Calculations on the (100) surface of cubic germanium telluride (d_slab = 12.0 Å) with DFT-r2SCAN yield an ionization potential (IP) of 4.20 eV.
Calculations on the (110) surface of thortveitite-type zinc pyrovanadate (d_slab = 15.1 Å) with PW91 yield an ionization potential (IP) of 7.17 eV.
Calculations on the (001) surface of Ge (germanium) (P43212) (H-capped slab of thickness 7.0 Å) with DFT (LDA) yield an ionization potential (IP) of 4.85 eV.
With PBE+D3(BJ), we obtain for the (100) surface of β-GaAlO3 (C2/m) (d_slab = 5.9 Å) an ionization potential (IP) of 6.85 eV.
Experimentally, AgCl (Fm-3m) has an ionisation energy of 7.55 eV (UPS). With PBE0@PBE, we obtain for the (001) surface of rock salt silver chloride (d_slab = 5.4 Å) an ionization potential (IP) of 7.35 eV.
With WC, we obtain for a two-dimensional crystal of Al6Te3SeS2 (remark: doubtful) an ionization potential (IP) of 4.97 eV.
Calculations on the (11-20) surface of SnGe4SeTe4 (R3m) (d_slab = 8.4 Å) with DFT-PBE yield an ionization potential (IP) of 4.61 eV.
Calculations on a two-dimensional crystal of WSSe (C2/m) (thickness of 2 layers) with DFT (LDA) yield an ionization potential (IP) of 5.32 eV.